- ScHf3Zr2 in P-62m, (11-22) surface: DFT-r2SCAN specific surface energy 1.94 J/m^2
- RbHg2In4 in I4/mmm, (321) surface: r²SCAN+rVV10 specific surface energy 0.31 J/m^2
- Cs2IrOCl5 in Cmcm: DFT-r2SCAN rigidity modulus 7 GPa, modulus of elasticity in tension 19 GPa
- ordered AlSb0.5P0.5 in I-42d: r²SCAN+rVV10 lattice thermal conductivity along the most conductive direction at 300 K (BTE, r2SCAN) 32.55 W/m-K